DFT results

1. antiparallel bilayer PtS2 sliding from AbC AcB to AbC BaC stacking, under -4% biaxial strain, stacking listed bottom to top, anions in uppercase: DFT-LDA (remark: not checked against measurements) energy of a shear domain wall (Frenkel-Kontorova model) 0.869 eV/nm, energy of a tensile domain wall (Frenkel-Kontorova model) 1.547 eV/nm, width of a tensile domain wall (Frenkel-Kontorova model) 4.84 nm
2. sliding α-In2Se3 vdW bilayer (inner cation planes fourfold coordinated, initial stacking AcBbA BcCaB, final stacking AcBbA CaAbC), under -1% biaxial strain, stacking listed bottom to top, anions in uppercase: r2SCAN+rVV10 (remark: not checked against measurements; a layer's own planes slip at some shifts, so it may keep its form only by symmetry) energy of a shear domain wall (Frenkel-Kontorova model) 0.646 eV/nm, energy of a tensile domain wall (Frenkel-Kontorova model) 1.201 eV/nm, width of a tensile domain wall (Frenkel-Kontorova model) 7.02 nm
3. a parallel bilayer of BN sliding from Ab Bc to Ab Ca stacking, at +1% biaxial strain, sites lettered from the bottom, anions in capitals: DFT-LDA (remark: not checked against measurements) energy of a shear domain wall (Frenkel-Kontorova model) 0.755 eV/nm, energy of a tensile domain wall (Frenkel-Kontorova model) 1.200 eV/nm, width of a tensile domain wall (Frenkel-Kontorova model) 10.17 nm
4. R-stacked bilayer WS2 sliding from the AbA BcB to the AbA CaC configuration, atomic planes listed from the bottom, A/B/C for anions and a/b/c for cations: rev-vdW-DF2 (remark: not checked against measurements; sensitive to the choice of valence shells) energy of a shear domain wall (Frenkel-Kontorova model) 0.992 eV/nm, energy of a tensile domain wall (Frenkel-Kontorova model) 1.577 eV/nm, width of a tensile domain wall (Frenkel-Kontorova model) 6.68 nm
5. R-stacked bilayer MoSe2 sliding from the AbA BcB to the AbA CaC configuration, at 0.5 GPa vertical pressure, sites listed from the bottom up, capitals for anions: r2SCAN+rVV10 (remark: not checked against measurements) energy of a shear domain wall (Frenkel-Kontorova model) 0.948 eV/nm, energy of a tensile domain wall (Frenkel-Kontorova model) 1.529 eV/nm, width of a tensile domain wall (Frenkel-Kontorova model) 5.97 nm
6. 2L H-MoTe2 (parallel, AbA BcB → AbA CaC sliding), at 0.5 GPa vertical pressure, sites listed from the bottom up, capitals for anions: rev-vdW-DF2 (remark: not checked against measurements; sensitive to the choice of valence shells) energy of a shear domain wall (Frenkel-Kontorova model) 1.010 eV/nm, energy of a tensile domain wall (Frenkel-Kontorova model) 1.618 eV/nm, width of a tensile domain wall (Frenkel-Kontorova model) 4.73 nm
7. antiparallel bilayer HfS2 sliding from AbC AcB to AbC BaC stacking, at 8 GPa vertical pressure, sites listed from the bottom up, capitals for anions: DFT-LDA (remark: not checked against measurements) energy of a shear domain wall (Frenkel-Kontorova model) 1.385 eV/nm, energy of a tensile domain wall (Frenkel-Kontorova model) 2.153 eV/nm, width of a tensile domain wall (Frenkel-Kontorova model) 3.52 nm
8. antiparallel bilayer SnSe2 sliding from AbC AcB to AbC BaC stacking, at 4 GPa vertical pressure, sites listed from the bottom up, capitals for anions: optB86b-vdW (remark: not checked against measurements; sensitive to the choice of valence shells) energy of a shear domain wall (Frenkel-Kontorova model) 1.285 eV/nm, energy of a tensile domain wall (Frenkel-Kontorova model) 2.082 eV/nm, width of a tensile domain wall (Frenkel-Kontorova model) 2.96 nm
9. antiparallel bilayer PtSe2 sliding from AbC AcB to AbC BaC stacking, under -4% biaxial strain, stacking listed bottom to top, anions in uppercase: optB86b-vdW (remark: not checked against measurements; sensitive to the choice of valence shells) energy of a shear domain wall (Frenkel-Kontorova model) 0.775 eV/nm, energy of a tensile domain wall (Frenkel-Kontorova model) 1.352 eV/nm, width of a tensile domain wall (Frenkel-Kontorova model) 5.01 nm